Simulation summary

r2SCAN-D4//ωB97X-D3(BJ) predicts that the gas-phase ion-pair formation e⁻ + Al(allyl) → Al⁺ + allyl⁻ + e⁻ (remark: not checked against measurements) has a thermochemical onset at 0 K of 8.38 eV.

r2SCAN+rVV10 gives initially bare Ir(111), after adsorbing 3.9 N per nm² (0.76 nm² cell) a mean net atomic charge (Bader) before modification, surface Ir that gains 1 added N neighbors of -0.07 e, a mean net atomic charge (Bader) after modification, surface Ir with 1 added N neighbours of 0.22 e, a dbb(Ir–Ir), mean over intact back bonds, before modification, surface Ir bonded to 1 added N of 2.699 Å and a final mean length of surviving Ir–Ir back bonds at surface Ir coordinated by 1 added N of 2.729 Å.

r²SCAN gives Fe_Ga in InGaZnO4 (P2/m, No. 10) (cations ordered, energetically most favourable configuration at each charge) (remark: not checked against measurements) a (+/0) CTL above the VBM of 0.40 eV, a ∂(ε(+1/0) − E_VBM)/∂P of 3 meV/GPa and a ∂(E_CBM − ε(+1/0))/∂P of 16 meV/GPa.

transition-state theory on r2SCAN+rVV10 predicts that the reaction Ru(C6H6)(chd·H)* + H2 → RuH(C6H6)(chd·H)* + H* (with that H on an atom that held the fragment, and then RuC12H16 leaves to the gas) on amorphous SiO2 with 4.1 OH per nm², carrying the product of O-H* + Ru(C6H6)(chd) → O-Ru(C6H6)(chd·H)* (1.45 nm² cell, gas at 10 Pa) (remark: not checked against measurements; a lower path may exist; one patch of a glass that a learned potential made; the precursor's own reaction is doubtful; the reference surface relaxed to a lower form; the slab has a lower form; with estimated vibrations) has an Arrhenius activation energy for reaction from the adsorbed state (250 °C) of 0.77 eV, a log10 of the prefactor of the reaction from the adsorbed state in s⁻¹ at 250 °C of 12.0, a log10(k/s⁻¹) from the adsorbed state at 250 °C of 4.6, a log10 of the reverse rate constant in s⁻¹ at 250 °C of 5.8 and a log10 γ (γ = reaction probability per collision) at 250 °C of -8.9.

PBEsol (partly with r2SCAN force constants) + T-matrix and Boltzmann transport predicts that C_Al in zincblende AlAs (F-43m, No. 216) ([defect] = 1×10²⁰ cm⁻³, q = -1, ignoring scattering from mobile carriers) (remark: the same calculation in r2SCAN missed its lab check on dopants that give free carriers; the defect's scattering is probably a little low; from a small supercell, whose images affect the defect strongly) has an avg. phonon-defect scattering rate (ΔIFC only, f = 0.5 THz) of 0.043 ns⁻¹, an avg. phonon-defect scattering rate (ΔIFC only, f = 1 THz) of 0.80 ns⁻¹, an avg. phonon-defect scattering rate (ΔIFC only, f = 1.5 THz) of 5.3 ns⁻¹, an avg. phonon-defect scattering rate (ΔIFC only, f = 2 THz) of 24 ns⁻¹, an avg. phonon-defect scattering rate (ΔIFC only, f = 3 THz) of 33 ns⁻¹ and an avg. phonon-defect scattering rate (ΔIFC only, f = 4 THz) of 26 ns⁻¹.

LDA on r2SCAN geometries predicts that the extrinsic (extra-plane) stacking fault on (111) in GaN (F-43m, No. 216) (remark: not checked against measurements) has a planar fault energy of -46.0 mJ/m².

RPBE + a Boltzmann size-effect model gives LiIr (P-6m2, No. 187) (grain-boundary-free, perfectly rough surfaces (p = 0), orientationally averaged) (remark: not checked against measurements; its bulk resistivity comes from a calculation that missed its lab check) a square-wire resistivity at 295 K and 5 nm linewidth of 1460 μΩ·cm, a square-wire resistivity at 295 K and 10 nm linewidth of 908 μΩ·cm, a square-wire resistivity at 295 K and 20 nm linewidth of 639 μΩ·cm and a square-wire resistivity at 295 K and 50 nm linewidth of 490 μΩ·cm.

transition-state theory on HSE06-D3(BJ)//r2SCAN+rVV10 gives bis(ethylcyclopentadienyl)ruthenium adsorbed on a full inhibitor layer of acetylacetone (enol) (bound by Hacac + OH* → C5H7O2* + H2O; 2.0 per nm²) on a-TiO2 slab with 4.1 surface OH per nm² (1.46 nm² supercell, gas pressure 10 Pa) (remark: not checked against measurements; one patch of a glass that a learned potential made; with estimated vibrations) a log10(θ) at adsorption-desorption equilibrium for the intact molecule, 250 °C, reactions ignored of -2.8.

r²SCAN predicts that the O impurity in the bcc-Mo Σ3(110) twist GB (solute coverage of one atom per 0.84 nm²) (remark: only its sign was checked against measurements) has a Rice-Wang ΔW_sep per solute, most favorable free-surface site on either side of the fracture (< 0 embrittling) of -2.61 eV and a ΔW_sep per unit area with the solute on its preferred fracture surface, at the most stable site of -0.50 J/m^2.

r2SCAN on HSE06 geometries gives O_i in beta-Ga2O3 (charge -1, spin 1/2, about Ci symmetry, nucleus: Ga with 4 O at 1.83 to 1.91 Å, 4.58 Å from the atom with the most spin, mean of 2 alike) (remark: this charge is never the stable one) an e²qQ/h for ⁶⁹Ga of 25.8 MHz and a net spin within the atom's Voronoi cell of 0.001 electrons.

GGA-PBEsol gives layered hexagonal (held flat) AlN with Sc on 25% of the cation sites, with the dopants filling adjacent basal planes in turn (stress-free, Al36Sc12N48 cell) (remark: the same calculation in HSE06 missed its lab check) a calculated electronic band gap (counting any defect levels) of 2.62 eV.

harmonic transition-state theory on optB88-vdW//rev-vdW-DF2 gives Ta(NH)Br3* dissociation into TaBr3* + NH* on the nitrogen-terminated (10-11) surface of ε-TaN (remark: the same calculation in rev-vdW-DF2 missed its lab check on barriers; the saddle has no imaginary mode on a rigid slab; the barrier may be too low, as DFT didn't follow the whole path) a log10 of the forward rate coefficient in s⁻¹ at 200 °C of 7.0, a log10 of the forward rate coefficient in s⁻¹ at 300 °C of 8.0, a log10 of the forward rate coefficient in s⁻¹ at 400 °C of 8.7 and a log10 kb (s⁻¹ per site, unit coverages) at 300 °C of 5.8.